Simulation summary

HSE06 hybrid DFT gives Al on Hf's site next to Sc on Hf's site in HfZrO4 (space group Pc) (an ordered alloy) a metastable ε(-/2-) − Ev of 1.32 eV and a metastable Ec − ε(-/2-) of 4.26 eV.
HSE06 hybrid DFT gives S on O's site next to Ti on Ga's site in β-Ga2O3 (space group C2/m) a metastable ε(4+/3+) − Ev of 0.43 eV, a metastable Ec − ε(4+/3+) of 3.76 eV, a metastable ε(3+/2+) − Ev of 1.84 eV, a metastable Ec − ε(3+/2+) of 2.35 eV, a metastable ε(2+/+) − Ev of 0.74 eV and a metastable Ec − ε(2+/+) of 3.45 eV.